r²SCAN on r²SCAN+rVV10 geometries gives reacted MoO2Cl2 (split into ClMoO2 (on O and Zn) and Cl (on Zn)) on clean wz-ZnO(10-10) surface (surface concentration Γ = 0.75 nm⁻²) (remark: other products may be lower) a vacuum level with the adsorbate relative to that of the adsorbate-free surface of 0.73 eV. HISS gives hydrogen interstitial (H_i) in amorphous In-Si oxide with In:Si = 14:1 (152-atom cell, configuration 2) (remark: a learned potential made the glass; not checked against measurements) a depth of the (+1/-1) level below the conduction band edge with each charge state at its most stable site and only the hydride counted at -1 of -0.96 eV and an EC − ε(+1/-1) with each charge state at its lowest-energy site of -0.50 eV. HSE06 on r²SCAN geometries gives an O atom (bonded to 3 Ga; 3.50 Å from the defect) at an O vacancy (charge 0; the missing O was bonded to 2 Ga and 1 Zn; nearest metals Ga at 1.4 Å, Ga at 1.6 Å, Zn at 2.4 Å, Ga at 3.1 Å and Ga at 3.3 Å) in amorphous Ga-Zn oxide (Ga:Zn = 2:1) (remark: such values missed their lab check; a learned potential made the glass) an electric quadrupole coupling constant C_Q of the O-17 nucleus of 5.46 MHz. PBE0-D3(BJ)//ωB97X-D3(BJ) gives the gas-phase dissociative electron attachment e⁻ + La(NH2)(NMe2)2 → La(NH2)(NMe2) + NMe2⁻ (remark: not checked against measurements) a thermodynamic threshold (T = 0 K) of 2.93 eV. DFT (PBEsol) gives the band of the O-H stretch of hydrogen-bonded OH bonded to Si (one mode per cell) at the reacting site after the step O-H* + (O)2Hf(NEtMe)2* → (O)3Hf(NEtMe)* + HNEtMe (earlier: Hf(NEtMe)4 binds at O-H and loses NEtMe as HNEtMe, then the grafted group loses NEtMe as HNEtMe to another O-H) on a-SiO2 with 4.1 surface OH sites per nm² (in-plane cell area of 1.5 nm²) (remark: not checked against measurements; one small patch, and a learned potential made the glass; the product may have lower forms; rough, from few k-points) an IR intensity per cell summed over both in-plane directions of 1400 km/mol. HSE06 hybrid DFT predicts that the (Ge_Ga–Mg_Ga) defect complex in β-gallium oxide (charge +1, spin 1/2, on the Ga site with 4 O at a mean 1.84 Å and the Ga site with 6 O at a mean 2.00 Å, about C1 symmetry, nucleus: O with 3 Ga at 1.91 to 2.04 Å, 2.34 Å from the atom with the most spin) has an atomic p spin population ρp (PAW sphere) of 0.328 electrons. r²SCAN+rVV10 gives Mg,Mo-codoped polar orthorhombic HfO2 (Pca2₁) with 6.25% Mg and 6.25% Mo on the cation sites (cell and ions relaxed to zero stress, single Hf28Mg2Mo2O64 SQS cell) (remark: not checked against measurements) a B_VRH of 201 GPa and a Hill shear modulus, GH of 109 GPa. HSE06-D3(BJ)//r²SCAN+rVV10 gives the reaction Ga(C2H5)3(g) → Ga(C2H5)2* + C2H5* (dissociative adsorption) at the two atoms of one dimer (bare As and bare As) on pristine AlAs(001) c(4×4)β (central member of a block of dimers, supercell area 1.28 nm²) (remark: not checked against measurements) an adsorption energy before reaction, E(adsorbed) − E(separated) of -1.02 eV and an energy of reaction from isolated reactants to product, at the best site identified of -1.97 eV. r²SCAN-D4/SMD//B3LYP-D4 predicts that the cleavage of the Si–O bond by aqueous H2PO4⁻ in the Si(OSiH3)2(OH)-OH cluster model of SiO2 (3 added explicit waters, c(etchant) = 1 mol/L, along the associative path) (remark: this method missed its lab check) has a ΔGRC relative to isolated reactants (T = 25 °C) of 2.1 kJ/mol, a relative Gibbs energy of TS1 (Si-O formation, 25 °C, separated reactants taken as zero) of 29.5 kJ/mol, a Gibbs free energy of the first intermediate (adduct) relative to the separated reactants at 25 °C of 26.5 kJ/mol, a G_rel of the 2nd TS (H transfer, 25 °C, reference: reactants at infinite separation) of 39.7 kJ/mol, a Gibbs free energy of the second intermediate (adduct) relative to the separated reactants at 25 °C of 39.8 kJ/mol and a Gibbs free energy change from the isolated reactants to transition state 3 (silicon–oxygen bond scission) at 25 °C of 42.6 kJ/mol. rev-vdW-DF2 with HSE06 band edges predicts that a Co_In center in cubic InAl3As4 (space group P-43m) (ordered alloy, chemical potentials referenced to the elemental phases) (remark: not checked against measurements) has a formation energy (EF = Eg/2) of 1.47 eV and an energetically most favorable charge state, Fermi level halfway between VBM and CBM of -1 e. r²SCAN with HSE06 band edges gives Na on Ga's site in luzonite Ga3AlAs4 (space group P-43m) (an ordered alloy, in the growth that favours it most, with chemical potentials relative to the elements of -0.85 eV for Na and -0.72 eV for Ga) (remark: not checked against measurements) an E_form at the VBM (q = 0) of 2.69 eV, an E_form at the VBM (q = -1) of 3.06 eV, an E_form at the VBM (q = -2) of 3.72 eV and a formation energy (EF = Eg/2) of 2.05 eV. PBEsol on rescaled r²SCAN geometries predicts that a free-standing 1.22 nm thick (101) film of Al3Zr (space group I4/mmm) (D023 structure, 25 atomic layers, both faces Al-terminated and cut 0.49 Å above the next Al layer) (remark: not checked against measurements) has a per-atom excess energy E_exc vs. bulk (0 K, extra atoms vs. Al metal) of 0.344 eV atom⁻¹ and an excess energy per unit nominal surface area at 0 K with metallic aluminum as the reference for surplus atoms of 1.96 J m-2. r²SCAN on HSE06 geometries gives Au on Si's site next to Sn on Si's site in diamond cubic Si (space group Fd-3m) (charge 0, spin 1/2, about Cs symmetry, nucleus: Sn with 3 Si at 2.54 to 2.55 Å and 1 Au at 2.67 Å, part of the defect, 3.83 Å from the atom with the most spin) a N↑ − N↓ in the atom's Voronoi cell of 0.005 electrons. BEEF-vdW on rev-vdW-DF2 geometries predicts that an ordered monolayer of the carboxylic acid C11H5F17O2 (R-COOH → RCOO* + ½ H2, R = 1H,1H,2H,2H-perfluorodecyl) on bare WC(0001), ending in W (surface density 3.42 molecules per nm², 1 in each cell) (remark: not checked against measurements) has a surface work function prior to functionalisation of 5.09 eV. HSE06 hybrid DFT predicts that a H_i center in wurtzite beryllium oxide (total magnetic moment 0 μB for q = +1 and 1 μB for q = 0, metastable configuration at q = 0) (remark: one charge is never the lowest (negative U)) has a (+/0) thermodynamic transition level above the valence band edge of 6.93 eV and a (+/0) thermodynamic transition level below the conduction band edge of 2.63 eV. HISS gives an O vacancy near the interface of HfO2 on Ge(001) (3.5 Å into the amorphous HfO2 from interface 2, the lower (001) face of Ge against HfO2, at a site bonded to 3 Hf) (remark: one site in one model; the defect moves or rebonds away from this site; a lower structure may be missing; the same calculation in HSE06 missed its lab check) a thermodynamic transition level ε(+2/0) relative to the Ge valence band maximum of 0.69 eV. r2SCAN meta-GGA gives Ni_i migration in hexagonal palladium silicide (space group P-62m) a QTAIM charge of Ni in the ground-state configuration of -0.15 e, a μ(Ni) in the lowest-energy state of 0 μ_B, a ΔV_rel (ground state) of 13.1 Å3, a shortest Ni–Si interatomic distance in the most stable configuration of 2.30 Å and a shortest Ni–Pd interatomic distance in the most stable configuration of 2.63 Å. PBE0-D3(BJ) on r²SCAN+rVV10 geometries gives the reaction Si-O + H2 → Si-H + H-O of one molecule with one Si-O bond in borosilicate glass with an atomic ratio B:Si = 4:15 (modeled as Si30B8O72) (attack at the Si of one SiO4 unit, 1.63 Å bond taken as typical, leaving O shared by 2 Si with a bridging angle of 126°) (remark: not checked against measurements; the glass is a bond-switching model) a ΔE(free molecule + empty glass → pre-reaction complex) of -0.07 eV. LAK on r²SCAN geometries predicts that an O atom (bonded to 1 In, 1 Ga and 2 Zn; 2.79 Å from the defect) at an O vacancy holding one H (charge -1; as H on metal; the missing O was bonded to 2 Ga and 2 Zn; nearest metals Ga at 1.6 Å, Zn at 1.7 Å, Zn at 2.0 Å, Ga at 2.5 Å and Zn at 3.4 Å) in amorphous InGaZnO4 generated with a cooling rate of 3 K/ps (remark: such values missed their lab check; a learned potential made the glass; it may ionize in a larger cell; metals trap two of the electrons, and in HSE06 such forms are almost never as stable as charge +1; the sign means little, as η is near 1) has an electric quadrupole coupling constant C_Q of the O-17 nucleus of 2.32 MHz. PBEsol on rescaled r²SCAN geometries gives one H atom captured by the Nb monovacancy in tetragonal Nb4N3 (space group I4/mmm) (lowest-energy Nb site) (remark: not checked against measurements) a log₁₀ cv for 50% H trapping at 100 °C (cv in vacancies per host atom) of -0.3, a log₁₀ cv for 50% H trapping at 400 °C (cv in vacancies per host atom) of -0.6 and a log₁₀ cv for 50% H trapping at 800 °C (cv in vacancies per host atom) of -0.7. LAK ΔSCF on r²SCAN geometries gives an O atom (neighbours Zn at 1.84 Å (which has 3 O), Zn at 1.98 Å (4 O), Zn at 2.00 Å (4 O), Zn at 2.02 Å (4 O); 3.3 Å from the defect) at an O vacancy (charge +2; the missing O was bonded to 4 Zn; nearest metals Zn at 2.4 Å, Zn at 2.5 Å, Zn at 2.7 Å, Zn at 2.8 Å and Zn at 3.2 Å) in a-GaZnO (Ga:Zn = 1:2) (remark: not checked against measurements; a learned potential made the glass; without the cell's charged background, about 0.2 eV higher per unit of positive charge) an O 1s core-level binding energy shift relative to the O average in the defect-free film of 0.46 eV. LC-ωPBE-D3(BJ)/SMD//B3LYP-D4 predicts that the aqueous cleavage of the Si-O bond of Si(OH)3-OB(OH)2 (a cluster model of borosilicate glass) by HF with H3PO4 (3 additional explicit water molecules, 1 M preassociated etchant, associative pathway) (remark: this method missed its lab check) has a product-complex free energy at 25 °C, referenced to the free reactants of -1.0 kJ/mol. PBEsol on HSE06 geometries predicts that the (Mn_Ga–F_i) defect complex in hexagonal gallium nitride (charge +2, spin 1/2, about Cs symmetry, nucleus: Ga with 4 N at 1.93 to 1.99 Å, 3.19 Å from the atom with the most spin, mean of 2 alike) (remark: may be spin-contaminated; the isotropic part lacks core polarization) has a gallium-69 contact hyperfine constant of 54.5 MHz and a b(⁶⁹Ga) (axial hf term, A∥ = a + 2b) of 4.66 MHz. HSE06 hybrid DFT predicts that hydrogen interstitial (H_i) in amorphous In-W oxide with In:W = 5:1 (per-site values, averaged) (remark: a learned potential made the glass; not checked against measurements; the RPA puts such levels lower in energy; single trapped electrons weren't searched, and may be lower in hybrids) has a (+/−) thermodynamic transition level below the conduction band edge of -0.36 eV, a +1/-1 defect level depth below the conduction band edge (positive = below EC), after any hop to a lower-energy site in each charge state of -0.34 eV and an E_CBM − ε(+1/-1) (hydride only for q = -1) of -0.76 eV.